Simulation summary

| Crystal | Symmetry | System | Theory | Density of states within about 0.4 eV of the Fermi level [states/eV per atom] | Largest spin moment on one atom [μB] |
|---|---|---|---|---|---|
| MnPd$_{4}$CuGa$_{2}$ | P4/mmm, no. 123 | at p = 1.5 GPa | v2-sregTM | 0.390 | 3.797 |